Compound; Symmetry; Case; Theory; Result
aluminum arsenide AlAs; -; C_{Al} defect, in the q = +1 charge state; r²SCAN; "d(C–As) for the 4 closest As atoms 2.12 Å; C–As bond-stretching force constant (4 nearest As neighbours) 3.9 eV/Å²"
zinc-blende InAs; F-43m; C on In's site, charge +1; r²SCAN; d(C–As) for the 4 closest As atoms 2.12 Å